Computed values

formula	space group	functional	result
Ga$_{3}$Hf$_{2}$Mn	P6$_{3}$/mmc	r2SCAN	formation enthalpy -0.47 eV/atom
La3IrGa3Si2	P-62m	r2SCAN	EFG tensor eigenvalue V$_{zz}$ for La -4.87 ×10²¹ V/m²; La-site field-gradient asymmetry parameter 0.47; magnitude of C$_{Q}$(La) 24.3 MHz; highest nuclear quadrupole resonance frequency of lanthanum 5.08 MHz; EFG tensor eigenvalue V$_{zz}$ for Ga -9.55 ×10²¹ V/m²; Ga-site field-gradient asymmetry parameter 0.22